First-principles data

According to r2SCAN+U, MgCoO2 (P4/mmm) (temperature: 300) (remark: without scattering by spins) has a lattice thermal conductivity in its best direction at 300 K by the Boltzmann equation in r2SCAN+U of 32.30 W/(m K), a mean lattice thermal conductivity with one isotope of each element at 300 K by the Boltzmann equation in r2SCAN+U of 29.24 W/(m K), a lattice thermal conductivity along a at 300 K by the Boltzmann equation in r2SCAN+U of 32.21 W/(m K), a lattice thermal conductivity along b at 300 K by the Boltzmann equation in r2SCAN+U of 27.43 W/(m K) and a lattice thermal conductivity along c at 300 K by the Boltzmann equation in r2SCAN+U of 25.27 W/(m K). At the r2SCAN+U level, HfSnO₄ (No. 13) (temperature: 300) shows a lattice thermal conductivity in its best direction at 300 K by the Boltzmann equation in r2SCAN+U of 18.48 W/(m K), a mean lattice thermal conductivity with one isotope of each element at 300 K by the Boltzmann equation in r2SCAN+U of 15.98 W/(m K), a share of the heat-carrying phonons' scattering that is by four-phonon collisions at 300 K by the Boltzmann equation in r2SCAN+U of 2.7 %, a free path beyond which half of the heat is carried at 300 K by the Boltzmann equation in r2SCAN+U of 74.5 nm, a lattice thermal conductivity along a at 300 K by the Boltzmann equation in r2SCAN+U of 16.80 W/(m K) and a lattice thermal conductivity along b at 300 K by the Boltzmann equation in r2SCAN+U of 12.33 W/(m K). According to r2SCAN+U, popovite (Cu₅O₂(AsO₄)₂) (temperature: 300) (remark: without scattering by spins) has a lattice thermal conductivity in its best direction at 300 K by the Boltzmann equation in r2SCAN+U of 3.67 W/(m K), a mean lattice thermal conductivity with one isotope of each element at 300 K by the Boltzmann equation in r2SCAN+U of 2.43 W/(m K), a lattice thermal conductivity along a at 300 K by the Boltzmann equation in r2SCAN+U of 1.69 W/(m K), a lattice thermal conductivity along b at 300 K by the Boltzmann equation in r2SCAN+U of 2.68 W/(m K) and a lattice thermal conductivity along c at 300 K by the Boltzmann equation in r2SCAN+U of 2.31 W/(m K). At the r2SCAN+U level, MnZrO3 (R-3) (temperature: 300) (remark: without scattering by spins) shows a lattice thermal conductivity in its best direction at 300 K by the Boltzmann equation in r2SCAN+U of 6.83 W/(m K), a mean lattice thermal conductivity with one isotope of each element at 300 K by the Boltzmann equation in r2SCAN+U of 6.53 W/(m K), a lattice thermal conductivity along a at 300 K by the Boltzmann equation in r2SCAN+U of 6.83 W/(m K), a lattice thermal conductivity along b at 300 K by the Boltzmann equation in r2SCAN+U of 6.83 W/(m K) and a lattice thermal conductivity along c at 300 K by the Boltzmann equation in r2SCAN+U of 5.83 W/(m K). According to r2SCAN+U, Mg₂MnF₆ (No. 136) (temperature: 300) (remark: without scattering by spins) has a lattice thermal conductivity in its best direction at 300 K by the Boltzmann equation in r2SCAN+U of 10.06 W/(m K), a mean lattice thermal conductivity with one isotope of each element at 300 K by the Boltzmann equation in r2SCAN+U of 9.04 W/(m K), a lattice thermal conductivity along a at 300 K by the Boltzmann equation in r2SCAN+U of 8.41 W/(m K), a lattice thermal conductivity along b at 300 K by the Boltzmann equation in r2SCAN+U of 8.41 W/(m K) and a lattice thermal conductivity along c at 300 K by the Boltzmann equation in r2SCAN+U of 10.06 W/(m K). According to r2SCAN+U, LaMoO₃ (No. 62) (temperature: 300) (remark: without scattering by spins) has a lattice thermal conductivity in its best direction at 300 K by the Boltzmann equation in r2SCAN+U of 5.38 W/(m K), a mean lattice thermal conductivity with one isotope of each element at 300 K by the Boltzmann equation in r2SCAN+U of 5.29 W/(m K), a lattice thermal conductivity along a at 300 K by the Boltzmann equation in r2SCAN+U of 5.29 W/(m K), a lattice thermal conductivity along b at 300 K by the Boltzmann equation in r2SCAN+U of 5.04 W/(m K) and a lattice thermal conductivity along c at 300 K by the Boltzmann equation in r2SCAN+U of 5.38 W/(m K). According to r2SCAN+U, Gd₃CuO₆ (No. 2) (temperature: 300) (remark: without scattering by spins) has a lattice thermal conductivity in its best direction at 300 K by the Boltzmann equation in r2SCAN+U of 4.00 W/(m K), a mean lattice thermal conductivity with one isotope of each element at 300 K by the Boltzmann equation in r2SCAN+U of 3.64 W/(m K), a lattice thermal conductivity along a at 300 K by the Boltzmann equation in r2SCAN+U of 3.88 W/(m K), a lattice thermal conductivity along b at 300 K by the Boltzmann equation in r2SCAN+U of 3.97 W/(m K) and a lattice thermal conductivity along c at 300 K by the Boltzmann equation in r2SCAN+U of 3.08 W/(m K). According to r2SCAN+U, MgNi₄O₈ (No. 166) (temperature: 300) (remark: without scattering by spins) has a lattice thermal conductivity in its best direction at 300 K by the Boltzmann equation in r2SCAN+U of 39.45 W/(m K), a mean lattice thermal conductivity with one isotope of each element at 300 K by the Boltzmann equation in r2SCAN+U of 32.55 W/(m K), a lattice thermal conductivity along a at 300 K by the Boltzmann equation in r2SCAN+U of 39.45 W/(m K), a lattice thermal conductivity along b at 300 K by the Boltzmann equation in r2SCAN+U of 39.45 W/(m K) and a lattice thermal conductivity along c at 300 K by the Boltzmann equation in r2SCAN+U of 15.08 W/(m K). At the r2SCAN+U level, GaVO₄ (No. 63) (temperature: 300) shows a lattice thermal conductivity in its best direction at 300 K by the Boltzmann equation in r2SCAN+U of 15.19 W/(m K), a mean lattice thermal conductivity with one isotope of each element at 300 K by the Boltzmann equation in r2SCAN+U of 12.75 W/(m K), a share of the heat-carrying phonons' scattering that is by four-phonon collisions at 300 K by the Boltzmann equation in r2SCAN+U of 3.6 %, a free path beyond which half of the heat is carried at 300 K by the Boltzmann equation in r2SCAN+U of 54.7 nm, a lattice thermal conductivity along a at 300 K by the Boltzmann equation in r2SCAN+U of 15.19 W/(m K) and a lattice thermal conductivity along b at 300 K by the Boltzmann equation in r2SCAN+U of 11.80 W/(m K). At the r2SCAN+U level, TiV₂O₄ (No. 65) (temperature: 300) (remark: without scattering by spins) shows a lattice thermal conductivity in its best direction at 300 K by the Boltzmann equation in r2SCAN+U of 19.09 W/(m K), a mean lattice thermal conductivity with one isotope of each element at 300 K by the Boltzmann equation in r2SCAN+U of 12.53 W/(m K), a lattice thermal conductivity along a at 300 K by the Boltzmann equation in r2SCAN+U of 10.01 W/(m K), a lattice thermal conductivity along b at 300 K by the Boltzmann equation in r2SCAN+U of 8.33 W/(m K) and a lattice thermal conductivity along c at 300 K by the Boltzmann equation in r2SCAN+U of 19.09 W/(m K). At the r2SCAN+U level, NiAsO₃ (No. 162) (temperature: 300) (remark: without scattering by spins) shows a lattice thermal conductivity in its best direction at 300 K by the Boltzmann equation in r2SCAN+U of 21.26 W/(m K), a mean lattice thermal conductivity with one isotope of each element at 300 K by the Boltzmann equation in r2SCAN+U of 19.26 W/(m K), a lattice thermal conductivity along a at 300 K by the Boltzmann equation in r2SCAN+U of 21.26 W/(m K), a lattice thermal conductivity along b at 300 K by the Boltzmann equation in r2SCAN+U of 21.26 W/(m K) and a lattice thermal conductivity along c at 300 K by the Boltzmann equation in r2SCAN+U of 14.76 W/(m K).